Calculations on the third transition state in the aqueous oxidation of the Si-Sb bond of SiH2(OH)-SbH2 (a cluster model of antimony-doped silicon) by H2O2 (3 further explicit waters, etchant at 1 mol/L, multistep oxidation; at this point: Sb-O forms, O-O breaks and H transfer) with B3LYP-D4/C-PCM yield a length of the Si–Sb bond to the leaving group of 5.225 Å and an absolute value of the imaginary frequency of 466 cm^-1. Calculations on the first transition state in the aqueous cleavage of the Si-Sb bond of SiH2(OH)-SbH2 (a cluster model of antimony-doped silicon) by F⁻ (3 further explicit waters, etchant at 1 mol/L, associative path; at this point: Si-F forms) with B3LYP-D4/C-PCM yield a length of the Si–Sb bond to the leaving group of 2.596 Å, an absolute value of the imaginary frequency of 55 cm^-1, a forming Si–F bond distance of 2.288 Å and a forming bond–leaving group bond angle of 77 °. With B3LYP-D4/C-PCM, we obtain for the second transition state in the aqueous cleavage of the Si-Sb bond of SiH2(OH)-SbH2 (a cluster model of antimony-doped silicon) by water (3 further explicit waters, in pure water, direct path with no adduct; at this point: H transfer) a length of the Si–Sb bond to the leaving group of 4.531 Å and an absolute value of the imaginary frequency of 1190 cm^-1.